Computed values

[rev-vdW-DF2] CH2OH adsorbed on Ru(10-15): d(C_ads–Ru_surf), shortest = 2.09 Å, d(O_ads–Ru_surf), shortest = 2.19 Å, C–H bond length in the adsorbate = 1.10 Å, C–O bond length in the adsorbate = 1.47 Å, O–H bond length in the adsorbate = 0.99 Å